Simulation summary

1. HfC [Fm-3m], chlorine at an interstitial site (Cl_i), most stable site, Cl taken from Cl2 gas: PBEsol on rescaled r²SCAN geometries (remark: not checked against measurements) solution energy without ZPE correction 4.24 eV, solution energy including r2SCAN zero-point energy 4.28 eV